DFT results

crystal	symmetry	case	theory	remark	result	observed
Mn4HgO8	C2/m, no. 12	fixed Mn4ZnO8 cell	GGA-PBE	-	average nearest-neighbor distance 1.941 Å; Hg-site bond length averaged over the 6 nearest neighbours 2.291 Å	-
chalcopyrite AgGaS2	I-42d, no. 122	-	GGA-PBEsol	-	K0 73 GPa	bulk modulus = 66.8 GPa
α-MoGe2	-	-	GGA-PBEsol	-	density of states within about 0.4 eV of the Fermi energy 0.145 states/eV per atom	-
Mg6ZnSe7	R-3m, no. 166	-	MACE-MPA-0 (machine-learned potential)	-	elastic stiffness c44 35.99 GPa	-
InGaPSb	Pmm2, no. 25	-	DFT-LDA	without LO-TO splitting	highest Γ-point phonon frequency 312 cm^-1	-
TaNbN2	Imm2, no. 44	(100) biaxial strain, ε = -3%	DFT-LDA	-	density of states within about 0.2 eV of the Fermi energy 0.081 states/eV per atom	-
FeCo3PtNi3	P4mm, no. 99	under uniaxial strain of +1% in the [001] direction	BLYP	-	density of states within about 0.2 eV of the Fermi energy 1.040 states/eV per atom; spin polarisation of the electronic states near the Fermi level -65.93 %; largest atomic spin magnetic moment 2.734 μ_B	-
CoPd	P-6m2	-1.2% uniaxial strain along [11-20]	DFT-LDA	-	density of states within about 0.2 eV of the Fermi energy 1.051 states/eV per atom; ⟨vF⟩ 3.247 10⁵ m/s; spin polarisation of the electronic states near the Fermi level -72.99 %; largest atomic spin magnetic moment 1.879 μ_B	unstrained CoPd (phase not stated): ordered moment = 1.97 μB (for Co, neutron diffraction)